First-principles data

crystal & case & theory & remark & result \\
\hline
a-InZnO (In:Zn = 1:2) & O atom (bonded to 2 In and 2 Zn; 3.97 Å from the defect) at interstitial H (charge +1; as a hydroxyl; nearest metals Zn at 2.3 Å, Zn at 2.4 Å, In at 2.4 Å, Zn at 2.4 Å and In at 2.8 Å) & HSE06 on r2SCAN geometries & such values missed their lab check; a learned potential made the glass & NQCC C_Q for ¹⁷O 3.69 MHz \\
low-density amorphous InGaZnO$_{4}$ (4.75 g/cm³) & O atom (bonded to 3 In and 1 Ga; 3.56 Å from the defect) at interstitial H (charge +1; as a hydroxyl; nearest metals In at 2.8 Å, In at 2.8 Å, Ga at 2.8 Å, In at 2.9 Å and Ga at 2.9 Å) & HSE06 on r2SCAN geometries & such values missed their lab check; a learned potential made the glass & NQCC C_Q for ¹⁷O -0.69 MHz \\
amorphous mixed oxide of indium, gallium and zinc in the atomic proportions 4:2:3 & O atom (bonded to 2 In, 1 Ga and 1 Zn; 3.22 Å from the defect) at interstitial H (charge +1; as a hydroxyl; nearest metals Zn at 2.3 Å, Zn at 2.4 Å, In at 2.7 Å, In at 2.8 Å and Ga at 2.9 Å) & HSE06 on r2SCAN geometries & such values missed their lab check; a learned potential made the glass; the structure isn't a minimum in HSE06; includes a lasting rearrangement of the glass & NQCC C_Q for ¹⁷O 2.07 MHz \\
amorphous mixed oxide of indium, gallium and zinc in the atomic proportions 2:1:3 & O atom (bonded to 1 In and 3 Zn at 1.90 to 2.18 Å), quenched sample no. 1, free of defects & LAK on r2SCAN geometries & such values missed their lab check; a learned potential made the glass & NQCC C_Q for ¹⁷O 2.93 MHz \\
amorphous mixed oxide of indium, gallium and zinc in the atomic proportions 2:1:1 & O atom (bonded to 2 In and 1 Ga; 3.53 Å from the defect) at an O vacancy holding two H (charge +2; as one H on metal and a hydroxyl; the missing O was bonded to 2 Ga and 1 Zn; nearest metals Ga at 1.8 Å, Ga at 1.9 Å, Zn at 2.1 Å, Ga at 2.5 Å and Ga at 3.7 Å) & HSE06 on r2SCAN geometries & such values missed their lab check; a learned potential made the glass & NQCC C_Q for ¹⁷O -3.11 MHz \\
amorphous mixed oxide of indium, gallium and zinc in the atomic proportions 3:1:2 & O atom (bonded to 3 In; 2.97 Å from the defect) at an O vacancy (charge +2; the missing O was bonded to 3 In and 1 Zn; nearest metals Zn at 1.9 Å, In at 1.9 Å, In at 2.6 Å, In at 2.9 Å and In at 3.0 Å) & r²SCAN & such values missed their lab check; a learned potential made the glass & NQCC C_Q for ¹⁷O 5.56 MHz; quadrupolar asymmetry 0.46 \\
amorphous mixed oxide of indium, gallium and zinc in the atomic proportions 5:1:3 & O atom (bonded to 1 Ga and 3 Zn; 3.19 Å from the defect) at an O vacancy holding one H (charge -1; as H on metal; the missing O was bonded to 1 Ga and 2 Zn; nearest metals Zn at 2.0 Å, Zn at 2.0 Å, Ga at 2.1 Å, In at 2.6 Å and Ga at 3.3 Å) & LAK on r2SCAN geometries & such values missed their lab check; a learned potential made the glass; metals trap two of the electrons, and in HSE06 such forms are almost never as stable as charge +1 & NQCC C_Q for ¹⁷O -1.41 MHz \\
glassy Ga$_{2}$O$_{3}$ & O atom (bonded to 3 Ga; 3.66 Å from the defect) at interstitial H (charge -1; as a hydroxyl; nearest metals Ga at 2.4 Å, Ga at 2.5 Å, Ga at 2.5 Å, Ga at 2.6 Å and Ga at 2.7 Å) & r²SCAN & such values missed their lab check; a learned potential made the glass; metals trap two of the electrons, and in HSE06 such forms are almost never as stable as charge +1; includes a lasting rearrangement of the glass & NQCC C_Q for ¹⁷O 6.15 MHz; quadrupolar asymmetry 0.34 \\
amorphous mixed oxide of indium, gallium and zinc in the atomic proportions 4:1:1 & O atom (bonded to 3 In and 1 Zn at 1.95 to 2.26 Å), quenched sample no. 3, free of defects & HSE06 on r2SCAN geometries & such values missed their lab check; a learned potential made the glass & NQCC C_Q for ¹⁷O -1.95 MHz \\
amorphous In-Ga oxide (In:Ga = 3:1) & O atom (bonded to 3 Ga at 1.87 to 1.98 Å), defect-free, quenched sample 1 & r2SCAN with semicore states & such values missed their lab check; a learned potential made the glass & NQCC C_Q for ¹⁷O 3.75 MHz \\
amorphous In-Ga-Zn oxide (In:Ga:Zn = 1:3:6) & O atom (bonded to 1 In and 3 Zn; 3.87 Å from the defect) at interstitial H (charge +1; as a hydroxyl; nearest metals Zn at 2.2 Å, Zn at 2.4 Å, Zn at 2.4 Å, Ga at 2.6 Å and Zn at 2.8 Å) & LAK on r2SCAN geometries & such values missed their lab check; a learned potential made the glass; includes a lasting rearrangement of the glass & NQCC C_Q for ¹⁷O 2.49 MHz \\
a-InGaO (In:Ga = 1:5) & O atom (bonded to 1 In and 2 Ga at 1.88 to 2.13 Å) (the lower in coupling of 2 such), quenched sample no. 2, free of defects & r²SCAN & such values missed their lab check; a learned potential made the glass & NQCC C_Q for ¹⁷O 5.27 MHz; quadrupolar asymmetry 0.38 \\
amorphous In-Ga-Zn oxide (In:Ga:Zn = 1:1:2) & O atom (bonded to 2 Ga and 2 Zn; 2.51 Å from the defect) at interstitial H (charge -1; as H on metal; nearest metals Zn at 1.7 Å, Ga at 1.7 Å, Zn at 2.9 Å, Zn at 3.0 Å and In at 3.3 Å) & r²SCAN & such values missed their lab check; a learned potential made the glass; usually not the lowest form at this charge; includes a lasting rearrangement of the glass & NQCC C_Q for ¹⁷O 2.75 MHz; quadrupolar asymmetry 0.64 \\
a-InZnO (In:Zn = 1:1) & O atom (bonded to 3 In and 1 Zn; 3.45 Å from the defect) at an O vacancy holding one H (charge +1; as H on metal; the missing O was bonded to 4 In; nearest metals In at 2.1 Å, In at 2.2 Å, In at 2.8 Å, Zn at 3.2 Å and In at 3.2 Å) & LAK on r2SCAN geometries & such values missed their lab check; a learned potential made the glass; includes a lasting rearrangement of the glass & NQCC C_Q for ¹⁷O 3.73 MHz \\
glassy In$_{2}$O$_{3}$ & O atom (bonded to 4 In at 2.17 to 2.36 Å), quenched sample no. 4, free of defects & r²SCAN & such values missed their lab check; a learned potential made the glass & NQCC C_Q for ¹⁷O 2.64 MHz; quadrupolar asymmetry 0.28 \\
amorphous In-Ga-Zn oxide (In:Ga:Zn = 1:3:2) & O atom (bonded to 3 Ga at 1.84 to 1.90 Å), defect-free, quenched sample 5 & r²SCAN & such values missed their lab check; a learned potential made the glass & NQCC C_Q for ¹⁷O 5.54 MHz; quadrupolar asymmetry 0.30 \\
amorphous In-Ga oxide (In:Ga = 2:1) & O atom (bonded to 5 In; 3.21 Å from the defect) at an O vacancy (charge 0; the missing O was bonded to 4 In; nearest metals In at 1.9 Å, In at 2.1 Å, In at 2.2 Å, In at 2.6 Å and In at 3.6 Å) & HSE06 on r2SCAN geometries & such values missed their lab check; a learned potential made the glass; it may ionize in a larger cell & NQCC C_Q for ¹⁷O -2.00 MHz \\
amorphous In-Zn oxide (In:Zn = 2:1) & O atom (bonded to 2 In and 2 Zn; 3.09 Å from the defect) at interstitial H (charge +1; as a hydroxyl; nearest metals In at 2.6 Å, In at 2.6 Å, Zn at 2.7 Å, Zn at 2.8 Å and Zn at 3.0 Å) & r²SCAN & such values missed their lab check; a learned potential made the glass; includes a lasting rearrangement of the glass & NQCC C_Q for ¹⁷O 2.66 MHz; quadrupolar asymmetry 0.54 \\
amorphous mixed oxide of indium, gallium and zinc in the atomic proportions 2:2:1 & O atom (bonded to 1 In, 2 Ga and 1 Zn; 3.41 Å from the defect) at interstitial H (charge -1; as a hydroxyl; nearest metals Zn at 2.5 Å, In at 2.6 Å, In at 2.6 Å, Zn at 2.9 Å and Ga at 3.0 Å) & r²SCAN & such values missed their lab check; a learned potential made the glass; metals trap two of the electrons, and in HSE06 such forms are almost never as stable as charge +1; includes a lasting rearrangement of the glass & NQCC C_Q for ¹⁷O 4.46 MHz; quadrupolar asymmetry 0.74 \\
amorphous mixed oxide of indium, gallium and zinc in the atomic proportions 3:2:1 & O atom (bonded to 2 In and 1 Ga; to 3 In and 1 Ga without the defect; 2.65 Å from the defect) at an O vacancy (charge +2; the missing O was bonded to 3 In and 1 Ga; nearest metals Ga at 2.1 Å, In at 2.3 Å, In at 2.4 Å, In at 2.8 Å and Zn at 2.9 Å) & LAK on r2SCAN geometries & such values missed their lab check; a learned potential made the glass; includes a lasting rearrangement of the glass & NQCC C_Q for ¹⁷O 4.60 MHz \\
a-GaZnO (Ga:Zn = 2:1) & O atom (bonded to 2 Ga and 1 Zn at 1.81 to 2.00 Å), quenched sample no. 2, free of defects & LAK on r2SCAN geometries & such values missed their lab check; a learned potential made the glass; the sign means little, as η is near 1 & NQCC C_Q for ¹⁷O -3.25 MHz \\
amorphous mixed oxide of indium, gallium and zinc in the atomic proportions 1:4:1 & O atom (bonded to 3 Ga; 3.57 Å from the defect) at interstitial H (charge +1; as a hydroxyl; nearest metals In at 2.4 Å, Ga at 2.5 Å, Ga at 2.6 Å, Ga at 2.8 Å and Ga at 3.0 Å) & HSE06 on r2SCAN geometries & such values missed their lab check; a learned potential made the glass & NQCC C_Q for ¹⁷O 4.01 MHz \\
a-InGaO (In:Ga = 1:1) & O atom (bonded to 3 In and 1 Ga; to 2 In and 1 Ga without the defect; 3.51 Å from the defect) at interstitial H (charge +1; as a hydroxyl; nearest metals Ga at 2.4 Å, In at 2.7 Å, Ga at 2.8 Å, In at 2.9 Å and In at 3.1 Å) & LAK on r2SCAN geometries & such values missed their lab check; a learned potential made the glass; includes a lasting rearrangement of the glass & NQCC C_Q for ¹⁷O 2.47 MHz \\
amorphous In-Ga-Zn oxide (In:Ga:Zn = 1:1:4) & O atom (bonded to 2 In and 2 Zn at 2.08 to 2.18 Å), defect-free, quenched sample 2 & r²SCAN & such values missed their lab check; a learned potential made the glass; the sign means little, as η is near 1 & NQCC C_Q for ¹⁷O 2.11 MHz; quadrupolar asymmetry 0.98 \\
amorphous In-Ga-Zn oxide (In:Ga:Zn = 5:1:6) & O atom (bonded to 1 In and 2 Zn at 1.92 to 2.09 Å), defect-free, quenched sample 1 & LAK on r2SCAN geometries & such values missed their lab check; a learned potential made the glass & NQCC C_Q for ¹⁷O 3.64 MHz \\
amorphous In-Ga-Zn oxide (In:Ga:Zn = 2:1:2) & O atom (bonded to 3 In and 1 Zn; 2.69 Å from the defect) at an O vacancy (charge +2; the missing O was bonded to 3 In; nearest metals In at 2.2 Å, In at 2.9 Å, In at 3.0 Å, Zn at 3.1 Å and Ga at 3.6 Å) & HSE06 on r2SCAN geometries & such values missed their lab check; a learned potential made the glass & NQCC C_Q for ¹⁷O 3.28 MHz \\
a-InZnO (In:Zn = 5:1) & O atom (bonded to 3 In; 3.49 Å from the defect) at an O vacancy (charge +2; the missing O was bonded to 3 In and 1 Zn; nearest metals Zn at 2.5 Å, In at 2.6 Å, In at 2.7 Å, In at 2.7 Å and In at 3.0 Å) & LAK on r2SCAN geometries & such values missed their lab check; a learned potential made the glass & NQCC C_Q for ¹⁷O 3.81 MHz \\